formula  case  theory  In-P bond distance (bond to the leaving group) [Å]
the intermediate in the aqueous cleavage of the In-P bond of In(OH)2(H2O)-PH2 (a cluster model of InP) by water  6 further explicit waters, in pure water, hydrolysis; at this point: with the bond whole and no new group other than water on the metal  B3LYP-D4/C-PCM  2.762